crystal & space group & theory & calculated electronic band gap [eV] \\
\hline
O$_{8}$SiSn$_{3}$ & C2/m, #12 & PBE0@PBE & 3.49 \\